Computed values

PdSi2 (I4/mcm); PBE; density of states N(E) averaged over approximately EF ± 0.2 eV 0.360 states/eV per atom
AgPt3 (Pm-3m), at the lattice parameters of CuPt3; PBE; density of states N(E) averaged over approximately EF ± 0.2 eV 0.824 states/eV per atom; Hill shear modulus 90.68 GPa; E_Hill 247.6 GPa; c11 382.5 GPa; c12 268.9 GPa; c44 124.1 GPa